With r2SCAN, we obtain for Sr2GaSiN in P21/m a calculated density of 4.116 g cm⁻³, a mean nearest-neighbour distance of 2.284 Å, a lattice parameter along the a axis of 6.910 Å, a b-axis length of 4.033 Å, a lattice parameter c of 8.767 Å and a conventional unit-cell parameter β of 108.6 deg. Calculations on KMgSbBr2Cl4 in C2 with HSE06 yield a calculated density of 2.809 g cm⁻³, a mean nearest-neighbour distance of 2.645 Å, a lattice parameter along the a axis of 6.938 Å, a b-axis length of 11.74 Å, a lattice parameter c of 7.082 Å and a conventional unit-cell parameter β of 93.55 deg. Calculations on Zr2VMo2Ir in Cmcm with r2SCAN yield a calculated density of 9.863 g cm⁻³, a mean nearest-neighbour distance of 2.713 Å, a lattice parameter along the a axis of 5.219 Å, a b-axis length of 8.909 Å, a lattice parameter c of 8.944 Å and an average bond length from V to its 6 closest atoms of 2.616 Å. Calculations on Sb3As in R-3m with r2SCAN yield a calculated density of 6.189 g cm⁻³, a mean nearest-neighbour distance of 2.734 Å, a lattice parameter along the a axis of 8.431 Å, a lattice parameter c of 11.51 Å and an average bond length from As to its 6 closest atoms of 3.124 Å. Calculations on Os2AlInO8 in P-1 with r2SCAN yield a calculated density of 8.277 g cm⁻³, a mean nearest-neighbour distance of 1.934 Å, a lattice parameter along the a axis of 4.616 Å, a b-axis length of 5.510 Å, a lattice parameter c of 5.515 Å and an average bond length from Al to its 6 closest atoms of 1.925 Å. Calculations on TaNbNi6 in Cmmm with r2SCAN yield a calculated density of 10.79 g cm⁻³, a mean nearest-neighbour distance of 2.544 Å, an average bond length from Ta to its 12 closest atoms of 2.573 Å and an average bond length from Nb to its 12 closest atoms of 2.574 Å. Calculations on Mn2CoS6 in C2/m with r2SCAN+rVV10 yield a calculated density of 3.819 g cm⁻³, a mean nearest-neighbour distance of 2.281 Å, a lattice parameter along the a axis of 14.63 Å, a b-axis length of 3.317 Å, a lattice parameter c of 6.710 Å and a conventional unit-cell parameter β of 105.3 deg. With HSE06+D3, we obtain for Al2SnIBr5 in P1 a calculated density of 3.527 g cm⁻³, a mean nearest-neighbour distance of 2.447 Å, a lattice parameter along the a axis of 6.904 Å, a b-axis length of 6.953 Å, a lattice parameter c of 8.599 Å and an average nearest-neighbor distance for iodine atoms of 2.639 Å. With r2SCAN, we obtain for La7Ac in Fm-3m a calculated density of 6.576 g cm⁻³, a mean nearest-neighbour distance of 3.769 Å, a lattice parameter along the a axis of 10.66 Å, an average bond length from Ac to its 12 closest atoms of 3.769 Å and an average bond length from La to its 12 closest atoms of 3.769 Å. Calculations on Ca4Zn2N2BiSb in Pm with r2SCAN yield a calculated density of 4.858 g cm⁻³, a mean nearest-neighbour distance of 2.248 Å, a lattice parameter along the a axis of 6.931 Å, a b-axis length of 4.046 Å, a lattice parameter c of 8.340 Å and a conventional unit-cell parameter β of 108.2 deg. Calculations on BP in P42/mnm with r2SCAN yield a calculated density of 2.826 g cm⁻³, a mean nearest-neighbour distance of 1.942 Å, a lattice parameter along the a axis of 5.545 Å, a lattice parameter c of 3.194 Å and an average bond length from B to its 4 closest atoms of 1.967 Å. Measurements on BP (sphalerite, F-43m) find a density of 2.9 g/cm³ (low-temperature form). With HSE06, we obtain for BaPbZr2O6 in Imm2 a calculated density of 7.046 g cm⁻³, a mean nearest-neighbour distance of 2.160 Å, a lattice parameter along the a axis of 5.905 Å, a b-axis length of 8.322 Å, a lattice parameter c of 5.975 Å and an average bond length from Zr to its 6 closest atoms of 2.103 Å.